AM05 gives Tl3Br2I (space group P-6m2) (+1% uniaxial strain along [0001], other dimensions held) a computed band gap Eg of 1.77 eV. GGA-PBE gives La2O2Te (space group I4/mmm) (-2% biaxial strain in the (001) plane) a lattice strain perpendicular to the (001) planes of 1.510 %. r²SCAN predicts that ordered SrZr₀.₅Ti₀.₅O₃ (space group No. 87) (uniaxially strained by +0.5% along [001]) has a computed lowest direct bandgap of 3.133 eV. r²SCAN predicts that Li₂CdSiTe₄ (space group No. 82) has a computed band gap Eg of 2.05 eV.